Simulation summary

Mg3BeC4N8 (space group #23) by PET-OMat-S (machine-learned potential) → E_form -0.6 eV atom⁻¹
MnFe2Ni (space group #166) by PBEsol+DMFT → largest local d moment surviving at long times in the paramagnet 0.817 μ_B, maximum short-time (τ = 0) d-shell moment 2.121 μ_B, quasiparticle mass enhancement 1/Z 1.967
Sc5AsTe5 (space group C2/m) by DFT (PBEsol) → density of states within about 0.4 eV of the Fermi energy 0.387 states/eV per atom, isotropic shear modulus μ (Hill approximation) 39.11 GPa, aggregate Young's modulus Y (VRH) 96.25 GPa, Poisson's ratio (Voigt–Reuss–Hill average) 0.231, polycrystalline longitudinal sound velocity 4.457 km/s, v_t (polycrystal) 2.637 km/s
Ru2CoNi3 (space group #156), (11-20)-oriented surface, thickness t = 7.8 Å by DFT (r2SCAN) → computed electronic band gap 0.0 eV
La3Ni8Au (space group #8), neutral La vacancy (VLa) (next to 4 La and 12 Ni), 36 atoms per supercell, pure elements as reference by DFT (PBEsol) → ΔE_f 1.6 eV
WAlN2 (space group #156), (11-20)-oriented surface, thickness t = 6.0 Å by DFT (PBEsol) → VBM depth below vacuum 3.9 eV
SrAg2S2 (space group #164), (0001)-oriented surface, thickness t = 13.8 Å by DFT (r2SCAN) → VBM depth below vacuum 4.7 eV
ScInS3 (space group P21/m) by GW (G₀W₀@r²SCAN) → computed direct band gap 3.437 eV
Nb3V2N5 (space group #8) by DFT (PBEsol) → mean atomic volume 10 Å³/atom
K2CaMgAs2 (space group #115), substitutional Si on the As site (SiAs), 1/8 substitution by DFT (PBEsol) → energy of substitution 2.6 eV
Cr2InSe4 (space group I41/amd) by HISS → density of states within about 0.4 eV of the Fermi energy 0.180 states/eV per atom, spin polarization around the Fermi energy 96.41 %, largest single-site spin moment (m_max) 3.535 μ_B
Mg4Rh5Ge (space group #123), (110)-oriented surface, thickness t = 8.6 Å by DFT (PBEsol) → electron work function 4.4 eV
Ca8PtIn2 (space group #2), substitutional Ga on the In site (GaIn), 1/6 substitution by hybrid DFT (HSE06) → density of states within about 0.4 eV of the Fermi energy 0.569 states/eV per atom
Pd8AuZn2 (space group #71), substitutional Al on the Zn site (AlZn), 1/6 substitution by DFT (PBEsol) → density of states within about 0.4 eV of the Fermi energy 0.898 states/eV per atom
FeNi2S4 (space group I41/amd), Ge substituting for Ni, 1 in 8 by DFT (PBEsol) → energy of substitution 0.9 eV
ordered PbSe0.5Te0.5 (space group #74), substitutional Sb on the Te site (SbTe) (site 2 of 2), Sb doping level: 12.5% by vdW-DF2 (remark: doubtful: the moment doesn't fit the electron count, so bands are partly filled on this k-mesh) → total magnetic moment per cell 0.659 μ_B, largest single-site spin moment (m_max) 0.113 μ_B